Computed values

Formula	Symmetry	System	Functional	Remark	Energy of formation [eV]
ordered Sn0.25Si0.75	P1	neutral point defect V(Si) (site 4 of 6), 32-atom supercell, Si-rich conditions	r²SCAN	-	2.7
B4PAsSb2	I-42m	neutral point defect As(P), 40-atom host supercell, chemical potentials taken from the elemental phases	PBEsol	-	0.6
ordered Cs0.75Rb0.25Br	I4/mmm	neutral point defect Rb(i), 32-atom host supercell, chemical potentials taken from the elemental phases	SevenNet-0+D3(BJ) (machine-learned potential)	-	-0.6
PdIn	C2/m	neutral Pd-on-In antisite (next to 5 In and 6 Pd), 30-atom cell, In-rich	HSE06	doubtful: it includes the strain energy of another functional's geometry	2.3
HfAsO4F	C2/m	neutral point defect As(i), 28-atom host supercell, chemical potentials taken from the elemental phases	r²SCAN	-	2.5
Nb4NiAs	P4/mcc	neutral As-on-Ni antisite, 24-atom cell, from the pure elements	HSE06	doubtful: it includes the strain energy of another functional's geometry	-1.7
zirconium rhodium antimonide Zr6RhSb2	P31m	neutral point defect H(i), 27-atom host supercell, chemical potentials taken from the elemental phases	PBEsol	-	-0.7
ordered TaW0.5Mo0.5Se4	P1	neutral point defect V(Ta) (site 1 of 2), 24-atom host supercell, chemical potentials taken from the elemental phases	r2SCAN+rVV10	-	4.9
Mg5Ag5Zn2 intermetallic	C2/m	neutral point defect V(Mg) (site 2 of 3), 36-atom host supercell, chemical potentials taken from the elemental phases	PBEsol	-	1.1
calcium bismuth oxide CaBi2O6	P-31m	neutral point defect V(O), 27-atom host supercell, chemical potentials taken from the elemental phases	HSE06	doubtful: it includes the strain energy of another functional's geometry	1.5
hafnium titanium antimonide HfTiSb	P4/nmm	neutral point defect V(Hf), 24-atom host supercell, chemical potentials taken from the elemental phases	HSE06	doubtful: it includes the strain energy of another functional's geometry	2.0
MgLa2Sn9	P4/mmm	neutral Mg-on-Sn antisite (site 2 of 4), 24-atom cell, from the pure elements	PBEsol	-	0.3